DFT results

crystal & space group & case & functional & calculated bandgap [eV] \\
\hline
C8H6S2 & P21/c & - & TPSSh & 3.23 \\
SnSiFe₆Ge₄ & P6/mmm & - & r²SCAN & 0.00 \\
MnCoZn2 & I4/mmm & at 6 GPa & HSE06 & 0.00 \\
C6H2Br2N2O & P212121 & at 3 GPa & GW (G0W0@PBEsol) & 3.53 \\
Pt₅Pd₂Zn & I4/mmm & +2.4% isotropic strain within the (100) plane & HSE06 & 0.00 \\
C18H12P4 & P-1 & - & rVV10 & 0.78 \\
LaYCu2Si2 & P-3m1 & - & optB86b-vdW+U & 0.00 \\
CaSiP₂O₈ & C2/c & -2.4% strain applied along the [001] axis & PBEsol & 5.63 \\
CsCoC₄O₄ & I4̄ & - & LDA & 3.64 \\
Sr₄Ga₃Ge & Pmm2 & - & r²SCAN & 0.00 \\
VMo8 & I4/mmm & - & HSE03 & 0.00 \\
double perovskite MgLa₂GeO₆ & - & - & WC & 4.37 \\
Ti₄RuAu & P4/mmm & +2.4% strain applied along the [001] axis & MS-PBEl & 0.00 \\
AlGa₃P₂As₂ & R3m & - & HSE06 & 1.98 \\
L12 TiIr₃ & Pm3̄m & 6 GPa & AM05 & 0.00 \\
C10H6Se2 & P-1 & +1% biaxial strain in the (001) plane & optPBE-vdW & 2.33 \\